DFT results

r2SCAN run on Ta4Sr5O15 (No. 164) finished: net moment = 0.00 μB/atom
r2SCAN run on Ag2Zn7 (Cmcm) finished: net moment = 0.00 μB/atom
r2SCAN+rVV10 run on In2Mg4N (No. 141) finished: net moment = 0.00 μB/atom
r2SCAN run on Zn2Ag2La3Si4 (No. 71) finished: net moment = 0.00 μB/atom
r2SCAN run on MgCr4Se8 (F-43m) finished: net moment = 0.77 μB/atom
r2SCAN+U+rVV10 run on V3Ca2O8 (No. 12) (remark: the magnetic order is undecided) finished: net moment = 0.23 μB/atom
r2SCAN+rVV10 run on Bi2Au2Ca3 (No. 71) finished: net moment = 0.00 μB/atom
HSE06 run on La3Cu3Bi4 (I-43d) finished: net moment = 0.00 μB/atom
r2SCAN+rVV10 run on SrSbBr (C2/m) finished: net moment = 0.00 μB/atom
r2SCAN run on Au4LiNa2 (No. 166) finished: net moment = 0.00 μB/atom
r2SCANh run on ZnAg2SiSe4 (No. 82) finished: net moment = 0.00 μB/atom
r2SCAN run on Ga5Co6Fe (No. 65) finished: net moment = 0.00 μB/atom
r2SCAN+rVV10 run on Bi3AlIn2 (No. 119) finished: net moment = 0.00 μB/atom
r2SCAN run on USrBa2O6 (No. 14) finished: net moment = 0.00 μB/atom
r2SCAN run on Ga3CoYGe (No. 107) finished: net moment = 0.00 μB/atom
r2SCAN+rVV10 run on In3NbTi4 (No. 139) finished: net moment = 0.00 μB/atom
r2SCAN run on Mg8Ru (C2/m) (remark: the magnetic order is undecided) finished: net moment = 0.03 μB/atom
r2SCAN+rVV10 run on beta-tellurium trioxide finished: net moment = 0.00 μB/atom
HSE06 run on Ta3O2 (No. 39) finished: net moment = 0.00 μB/atom
r2SCAN+U run on V2AlO6 (No. 4) (remark: the magnetic order is undecided) finished: net moment = 0.11 μB/atom
r2SCAN run on Zr2Ge (No. 189) finished: net moment = 0.00 μB/atom
optB86b-vdW run on Nb2CS2 (R-3m) finished: net moment = 0.00 μB/atom
HSE06 run on MoBa3N3 (No. 176) finished: net moment = 0.00 μB/atom
HSE06 run on MgZnTeSe (R3m) finished: net moment = 0.00 μB/atom